Calculated properties

4H-SiC(0001), with one H on each top Si atom, after replacing 1.0 H per nm² by Cl, reaction H(surface) + HCl(g) → Cl(surface) + H2(g), 0.98 nm² cell | HSE06//r2SCAN+rVV10 (remark: r2SCAN+rVV10 missed its lab check on metals; on the hexagonally stacked one of this polytype's two terraces) | coverage-averaged reaction energy, 0 → this coverage: -0.73 eV
initially bare Ta(110), after adsorbing 13.0 Cl per nm², reaction 1/2 Cl2(g) → Cl(surface), 0.92 nm² cell | r2SCAN+rVV10 (remark: this method missed its lab check) | coverage-averaged reaction energy, 0 → this coverage: -2.93 eV | ΔEr averaged over the coverage interval starting at 9.8 nm⁻² and ending at this coverage: -1.52 eV
F/ZrN(100) with 2.4 F atoms nm⁻² adsorbed on the originally clean surface, reaction 1/2 F2(g) → F(surface), periodic surface cell, 0.84 nm² in area | RPBE//r2SCAN+rVV10 (remark: not checked against measurements) | coverage-averaged reaction energy, 0 → this coverage: -4.71 eV | ΔEr averaged over the coverage interval starting at 1.2 nm⁻² and ending at this coverage: -4.67 eV
half-OH, half-H terminated Ge(100)-(2×1) surface (one of each per dimer, every OH on the same side of the row) with Cl in place of 3.1 OH per nm², reaction OH(surface) + 1/2 Cl2(g) → Cl(surface) + 1/2 O2(g) + 1/2 H2(g), periodic surface cell, 1.28 nm² in area | HSE06//r2SCAN+rVV10 (remark: r2SCAN+rVV10 missed its lab check on metals) | coverage-averaged reaction energy, 0 → this coverage: 1.02 eV
O/RuAl(110) with 4.0 O atoms nm⁻² adsorbed on the originally clean surface, reaction H2O(g) → O(surface) + H2(g), periodic surface cell, 1.00 nm² in area | r2SCAN+rVV10 (remark: this method missed its lab check; a rebuilt layer, which a real surface needn't reach; r2SCAN+rVV10's magnetism here may be an artefact) | coverage-averaged reaction energy, 0 → this coverage: -1.30 eV
initially bare Ir(100), after adsorbing 20.4 O per nm², reaction H2O(g) → O(surface) + H2(g), 1.18 nm² cell | r2SCAN+rVV10 (remark: this method missed its lab check; a rebuilt layer, which a real surface needn't reach; r2SCAN+rVV10's magnetism here may be an artefact; this coverage is unstable against its neighbours, or a lower structure was missed) | coverage-averaged reaction energy, 0 → this coverage: 1.07 eV
α-quartz SiO2(10-10) with 7.6 vicinal silanols per nm², after adsorbing 3.1 HCl per nm², reaction HCl(g) → HCl(surface, split or whole), periodic surface cell, 1.31 nm² in area | HSE06//r2SCAN+rVV10 (remark: not checked against measurements) | coverage-averaged reaction energy, 0 → this coverage: -0.20 eV | ΔEr averaged over the coverage interval starting at 1.5 nm⁻² and ending at this coverage: -0.20 eV
rearranged form of bare monoclinic ZrO2(001), after replacing 2.8 O per nm² by 2 Br each, reaction O(surface) + Br2(g) → 2 Br(surface) + 1/2 O2(g), 1.07 nm² cell | RPBE//r2SCAN+rVV10 (remark: not checked against measurements; a rebuilt layer, which a real surface needn't reach) | coverage-averaged reaction energy, 0 → this coverage: 0.49 eV